First-principles data

[r²SCAN with HSE06's opening] amorphous-SiO₂/mostly crystalline HfO₂ interface with an oxide layer of P at a dose of 3.6×10¹⁴ cations per cm² (remark: a learned potential made the glass; this method failed its lab check): theoretical slab energy gap (Ec − Ev) = 4.951 eV
[r²SCAN with HSE06's opening] a-SiO₂/largely crystalline HfO₂ with a dipole layer of mixed oxide, 75% Ge plus 25% Y (remark: a learned potential made the glass): theoretical slab energy gap (Ec − Ev) = 4.849 eV
[r²SCAN with HSE06's opening] a-SiO₂/largely crystalline HfO₂ with a dipole layer of mixed oxide, 50% Ce plus 50% Ge (remark: a learned potential made the glass): theoretical slab energy gap (Ec − Ev) = 2.726 eV
[r²SCAN with HSE06's opening] a-SiO₂/largely crystalline HfO₂ with a dipole layer of mixed oxide, 75% Mg plus 25% Y (remark: a learned potential made the glass): theoretical slab energy gap (Ec − Ev) = 4.920 eV
[r²SCAN with HSE06's opening] a-SiO₂/largely crystalline HfO₂ stack with a dipole layer of 50% Ce/50% Yb oxide, 3.6×10¹⁴ cations cm⁻² (remark: a learned potential made the glass; this method failed its lab check; 4f levels left out): theoretical slab energy gap (Ec − Ev) = 2.790 eV
[r²SCAN with HSE06's opening] a-SiO₂/largely crystalline HfO₂ with a dipole layer of mixed oxide, 75% P plus 25% Pr (remark: a learned potential made the glass; 4f levels left out): theoretical slab energy gap (Ec − Ev) = 4.774 eV
[r²SCAN with HSE06's opening] a-SiO₂/largely crystalline HfO₂ stack with a dipole layer of 50% Pm/50% Sm oxide, 10.9×10¹⁴ cations cm⁻² (remark: a learned potential made the glass; this method failed its lab check; 4f levels left out): theoretical slab energy gap (Ec − Ev) = 4.844 eV
[r²SCAN with HSE06's opening] a-SiO₂/largely crystalline HfO₂ with a dipole layer of mixed oxide, 75% B plus 25% Tm (remark: a learned potential made the glass; 4f levels left out): theoretical slab energy gap (Ec − Ev) = 5.014 eV
[r²SCAN with HSE06's opening] amorphous SiO2/largely crystalline HfO2 with an oxide layer of 50% Ga and 50% Mo (remark: a learned potential made the glass): theoretical slab energy gap (Ec − Ev) = 3.462 eV
[r²SCAN with HSE06's opening] amorphous SiO2/largely crystalline HfO2 with an oxide layer of 50% Gd and 50% Y (remark: a learned potential made the glass; 4f levels left out): theoretical slab energy gap (Ec − Ev) = 4.957 eV
[r²SCAN with HSE06's opening] a-SiO₂/largely crystalline HfO₂ with a dipole layer of mixed oxide, 75% B plus 25% Ga (remark: a learned potential made the glass): theoretical slab energy gap (Ec − Ev) = 5.021 eV
[r²SCAN with HSE06's opening] amorphous SiO2/largely crystalline HfO2 with an oxide layer of 75% Ba and 25% Pb (remark: a learned potential made the glass): theoretical slab energy gap (Ec − Ev) = 4.213 eV
[r²SCAN with HSE06's opening] amorphous SiO2/largely crystalline HfO2 with an oxide layer of 75% Tl and 25% Sc (remark: a learned potential made the glass): theoretical slab energy gap (Ec − Ev) = 3.817 eV
[r²SCAN with HSE06's opening] a-SiO₂/largely crystalline HfO₂ with a dipole layer of mixed oxide, 50% Sc plus 50% Zr (remark: a learned potential made the glass): theoretical slab energy gap (Ec − Ev) = 5.053 eV
[r²SCAN with HSE06's opening] a-SiO₂/largely crystalline HfO₂ with a dipole layer of mixed oxide, 75% Sc plus 25% Ta (remark: a learned potential made the glass): theoretical slab energy gap (Ec − Ev) = 4.920 eV
[r²SCAN with HSE06's opening] amorphous SiO2/largely crystalline HfO2 with an oxide layer of 75% Be and 25% Sr (remark: a learned potential made the glass): theoretical slab energy gap (Ec − Ev) = 5.069 eV